Calculated properties

compound  space group  system  theory  remark  result
amorphous oxide of In and Ga in the atomic ratio 2:1  -  In atom (bonded to 5 O and 1 H; to 6 O without the defect; 2.21 Å from the defect) at an O vacancy holding one H (charge +1; as H on metal; the missing O was bonded to 2 In and 2 Ga; nearest metals Ga at 1.8 Å, In at 2.2 Å, Ga at 2.3 Å, In at 2.4 Å and Ga at 3.4 Å)  r2SCAN  not checked against measurements; a learned potential made the glass; the structure isn't a minimum in HSE06; without the cell's charged background, about 0.2 eV higher per unit of positive charge; with the core hole its sign may differ  initial-state In 1s binding energy relative to the average for indium in the defect-free film 0.81 eV; In 1s binding energy shift in the initial-state approximation, relative to the same atom without the defect 0.36 eV
zincblende SiC  -  substitutional silver impurity at the silicon site, 3C polytype, charge -1, spin 1, about C3v symmetry, nucleus: C with 3 Si at 1.82 to 1.84 Å and 1 Ag at 2.15 Å, with the most spin, mean of 3 alike  HSE06  -  isotropic ¹³C hyperfine coupling constant 22.9 MHz; ¹³C anisotropic hyperfine parameter b (A∥ = a + 2b) 17.3 MHz; ∫(ρ↑ − ρ↓) dV over the atom's Voronoi cell 0.378 electrons; l = 0 projected spin population in the atom's PAW sphere 0.013 electrons; p contribution to the site's PAW-sphere spin magnetisation 0.203 electrons
Al3Zr  I4/mmm  freestanding (101) thin film (t = 0.83 nm), D0_23 structure, 17-layer slab, both surfaces Al-terminated, cut plane 0.49 Å above the next Al layer, T = 300 K, current along [1-1-1]  RPBE on rescaled r²SCAN geometries  not checked against measurements  Sharvin conductance per width GSh/W at a Fermi-level offset of -0.2 eV 3.77 G₀/nm; Sharvin conductance per width GSh/W at a Fermi-level offset of -0.1 eV 3.36 G₀/nm; Sharvin conductance per width GSh/W at a Fermi-level offset of +0.1 eV 3.42 G₀/nm; Sharvin conductance per width GSh/W at a Fermi-level offset of +0.2 eV 3.75 G₀/nm
a-InGaZnO4 cooled at a rate of 3 × 10¹² K/s  -  Ga atom (bonded to 4 O; 3.60 Å from the defect) at an O vacancy with one H 2.9 Å away (charge -1; as H on metal; the missing O was bonded to 3 In; the metals nearest to the vacant site are In at 1.9 Å, In at 1.9 Å, In at 2.0 Å, Zn at 2.9 Å and Ga at 3.5 Å)  HSE06 on r²SCAN geometries  such values missed their lab check; a learned potential made the glass; metals trap two of the electrons, and in HSE06 such forms are almost never as stable as charge +1; includes a lasting rearrangement of the glass  NQCC C_Q for Ga-71 16.5 MHz
hydrogen interstitial (H_i) in amorphous In-Al oxide with In:Al = 2:1  -  -  DD-PBE0  a learned potential made the glass; not checked against measurements; some of its traps are shallow in r2SCAN, and may ionise in a larger cell  standard deviation over sites of the energy difference ΔE (hydroxyl adjacent to two trapped electrons minus hydride) at charge -1 0.48 eV
gas-phase dissociative electron attachment e⁻ + GeH3(hmds) → GeH2(hmds)⁻ + H  -  hmds: bis(trimethylsilyl)amido  r²SCAN-D4//ωB97X-D3(BJ)  not checked against measurements  thermochemical threshold Eth(0 K) 1.45 eV
reactant complex of the gas-phase reaction Mo(CO)5 + Si(OH)3(Si(OH)3) → Mo(Si(OH)3)2(CO)5  -  singlet; second reactant: a molecular model of an oxygen vacancy, which is an Si-Si bond; surface modeled: silica  PW6B95-D3(BJ)//ωB97X-D3(BJ)  not checked against measurements  enthalpy minus the summed enthalpies of the isolated reactants, all at 298 K -97.0 kJ mol⁻¹
reaction Al(CH3CH(CH2)CH3)3* + CuI* → Al(CH3CH(CH2)CH3)3I* + Cu* on Al/Cu-terminated θ-CuAl2(101)  -  -  harmonic transition-state theory on rev-vdW-DF2  this method missed its lab check on barriers; only an estimate, as no saddle converged  log10 of the forward reaction rate per site in s⁻¹ at unit coverages and 200 °C 7.9; log10 of the forward reaction rate per site in s⁻¹ at unit coverages and 300 °C 8.6; log10 of the forward reaction rate per site in s⁻¹ at unit coverages and 400 °C 9.2; log10 of the reverse rate coefficient in s⁻¹ per surface site at 300 °C, for unit coverages of the reacting species 11.0
wurtzite ZnO  P63mc  S on O's site next to S on O's site, in its lowest form at each charge  DD-r²SCAN  the pair may not be bound; not checked against measurements  minimum principal component of the elastic dipole tensor for q = 0 (positive = expansive) 23.4 eV; middle principal value of the elastic dipole tensor Pij at q = 0 (positive = expands the crystal) 23.5 eV; largest principal value of the elastic dipole tensor in charge state 0 (positive for lattice expansion) 24.4 eV
Rh  Fm-3m  random substitution of rhodium by antimony, concentration of 2.9 per 100 host sites  PBEsol  -  shortest Sb–Sb distance 3.01 angstrom; minimum Sb–Rh nearest-neighbor distance 2.60 angstrom; shortest Rh–Rh distance 2.61 angstrom
monoclinic ZrO2  P2_1/c  boron interstitial defect  HSE06  a lower state may be missing; a further charge may be stable; this method missed its lab check  lowest charge state that is stable -3 e
B3 AlP  -  substitutional rhenium impurity at the aluminum site, growth conditions chosen to minimise the dopant's formation energy, chemical potentials of -0.13 eV (Re) and -0.83 eV (Al) referenced to the elements  r²SCAN with HSE06 band edges  not checked against measurements  defect formation energy at mid-gap 2.72 eV
amorphous Ga-Zn oxide (Ga:Zn = 1:2)  -  O atom (bonded to 1 Ga and 2 Zn; 3.01 Å from the defect) at interstitial H (charge -1; as a hydroxyl; nearest metals Zn at 2.4 Å, Zn at 2.5 Å, Zn at 2.6 Å, Zn at 2.6 Å and Ga at 3.2 Å)  HSE06 on r²SCAN geometries  such values missed their lab check; a learned potential made the glass; metals trap two of the electrons, and in HSE06 such forms are almost never as stable as charge +1; includes a lasting rearrangement of the glass  ¹⁷O quadrupolar coupling constant C_Q 4.53 MHz
clean (100) surface of TiN  -  surface Ti atom (bonded to 5 N, and to B of the adsorbate; 0.1 Å below the adsorbate-free surface's top heavy atom) beside the adsorbed product of the step BCl3 → BCl2* + Cl*, surface coverage 0.86 nm⁻²  PBEsol ΔSCF on r²SCAN+rVV10 geometries  its lab check passed, but had no case like this; the product may have lower forms  Ti 2p3/2 chemical shift referenced to the substrate's own Ti 2p3/2 line -0.12 eV
am-HfO2 with a surface OH concentration of 6.7 per nm²  -  surface Hf atom (bonded to 6 O, and to N of the adsorbate; 3.2 Å below the adsorbate-free surface's top heavy atom) beside intact adsorbed HNEt2, surface coverage 0.84 nm⁻²  HSE06 ΔSCF on r²SCAN+rVV10 geometries  its lab check passed, but had no case like this; one small patch, and a learned potential made the glass; its calibration, in a metal, may not carry over; less sure for a transition metal in a compound  Hf 4f7/2 core ionization energy (relative to the vacuum level of the surface with no adsorbate, calibrated using one experimental peak) 20.72 eV
an O vacancy near the interface of amorphous Al2O3 on amorphous SiO2  -  0.9 Å into the amorphous SiO2 from interface 1, total charge 0, reaction: Si-Si + H2O → Si-OH + H-Si  r²SCAN + harmonic transition-state theory  one path at one site in one model; an end point may not be fully relaxed; more than one step, with one saddle converged; only H's modes are counted; no tunnelling; not checked against measurements  forward H/D kinetic isotope effect at 125 °C 4.4; forward H/D kinetic isotope effect at 400 °C 2.6